Simulation summary

clean α-Al2O3(0001), surface Al atom (bonded to 3 O, and to F of the adsorbate; 0.3 Å above the adsorbate-free surface's top heavy atom; Al-O 1.71 to 1.74 Å, Al-adsorbate F 1.78 Å) beside intact adsorbed SF4, coverage 0.73 per nm²
functional: r2SCAN on r2SCAN+rVV10 geometries
remark: partly dissociated, with a bond stretched by over 18%; at best metastable, as a reacted form is lower
ground-state Bader charge of Al: 2.48 e
final-state partial charge on Al from Bader analysis, including the charge of the core hole: 2.99 e

hydroxyl-covered monoclinic HfO2(-111) with OH densities of 2.3 nm⁻² (terminal) and 2.3 nm⁻² (bridging), Al atom (bonded to H and 2 C, and to 2 O of the surface) of intact adsorbed AlHMe2, coverage 0.76 per nm²
functional: r2SCAN on r2SCAN+rVV10 geometries
remark: a bond of the surface opens
ground-state Bader charge of Al: 2.38 e
final-state partial charge on Al from Bader analysis, including the charge of the core hole: 2.52 e
adsorbate's uptake of Bader electrons in response to core ionisation (overstates the charge transfer): 0.32

bare Al(111), surface Al atom (bonded to 9 Al, and to B of the adsorbate; 0.1 Å above the adsorbate-free surface's top heavy atom) beside the adsorbed product of the step BH3 → BH2* + H*, coverage 0.91 per nm²
functional: r2SCAN on r2SCAN+rVV10 geometries
remark: the product may have lower forms
ground-state Bader charge of Al: 0.73 e
final-state partial charge on Al from Bader analysis, including the charge of the core hole: -0.90 e

TaN in P-62m, Al on Ta's site, the lowest of the inequivalent sites
functional: r²SCAN
Al Bader charge: 2.34 e
Al magnetic moment: 0 Bohr magnetons
Ω_rel: -2.3 Å^3
d_min(Al-N): 1.93 Å

AlN(0001) with 0.75 ML NH2 and 0.25 ML NH3 together capping every top Al atom, surface Al atom (bonded to 3 N, and to O of the adsorbate; 1.9 Å below the adsorbate-free surface's top heavy atom) beside reacted CO2 (turned into CH2NO2 (with NH2 from the slab, on Al)), coverage 1.00 per nm²
functional: r2SCAN on r2SCAN+rVV10 geometries
remark: the slab has an unscreened polarization field; other products may be lower
ground-state Bader charge of Al: 2.43 e
final-state partial charge on Al from Bader analysis, including the charge of the core hole: 2.77 e

bixbyite In2O3 in Ia-3, Al on In's site next to Mo on In's site, charge +3, on the In site with 6 O at 2.18 Å and the In site with 6 O at 2.13 to 2.23 Å, atom: Al with 5 O at 1.85 to 1.97 Å, part of the defect
functional: r²SCAN
ground-state Bader charge of Al: 2.51 e

a-InGaZnO4 (6.9 OH/nm²), Al atom (in C3H7AlO; bonded to O, and to 3 O of the surface) of the adsorbed product of the step O-H* + O-AlMe(OiPr)* → (O)2Al(OiPr)* + CH4 (earlier: AlMe2(OiPr) monomer binds at O-H and loses Me as CH4), coverage 0.86 per nm²
functional: r2SCAN on r2SCAN+rVV10 geometries
remark: one small patch, and a learned potential made the glass; the surface is metastable, as it has a lower form; the product may have lower forms
ground-state Bader charge of Al: 2.47 e
final-state partial charge on Al from Bader analysis, including the charge of the core hole: 2.90 e
adsorbate's uptake of Bader electrons in response to core ionisation (overstates the charge transfer): 0.45

aluminum interstitial in amorphous As2Se3, charge +1, mean over cells
functional: r²SCAN
remark: a learned potential made the glass
Bader charge of Al at the transition state of migration: 2.17 e
total spin moment at the transition state (TS) of the hop: 0.0 Bohr magnetons
distance from Al to its nearest atom at the transition state of migration: 2.38 Å
elastic strain energy of the glass network at the migration transition state: 3.48 eV

β-Si3N4(0001) carrying 6.0 F nm⁻² and 6.0 NH nm⁻², Al atom (in C4H10Al; bonded to 2 C, and to 2 F of the surface) of reacted AlEt3 (split into C4H10AlF (with F from the slab, on F) and C2H5 (on Si)), coverage 0.67 per nm²
functional: r2SCAN on r2SCAN+rVV10 geometries
remark: other products may be lower
ground-state Bader charge of Al: 2.35 e
final-state partial charge on Al from Bader analysis, including the charge of the core hole: 2.51 e
adsorbate's uptake of Bader electrons in response to core ionisation (overstates the charge transfer): 0.19

hafnium silicate in I4_1/amd, aluminum on the silicon site complexed with phosphorus on the silicon site, charge 0, atom: Al with 4 O at 1.72 to 1.73 Å, part of the defect
functional: r²SCAN
ground-state Bader charge of Al: 2.46 e